DFT results

Task: estimate the DFT-PBEsol result for PbSiCSn (Cm) (remark: doubtful: the cell's symmetry or starting geometry may have kept it from a lower structure).
Answer: volume 21 Å³/atom